Simulation summary

| Compound | System | Method | Shortest Pt–Pt bond length [Å] | Length of the longest platinum–platinum bond [Å] | Substrate–adsorbate bond distance d(Pt–O) [Å] |
|---|---|---|---|---|---|
| clean Pt(111) surface | surface Pt atom (bonded to 9 Pt, and to O of the adsorbate; level with the adsorbate-free surface's top heavy atom; one of 2 alike) beside intact adsorbed OH, adsorbed at an areal density of 0.94/nm² | r2SCAN+rVV10 | 2.69 | 2.95 | 2.13 |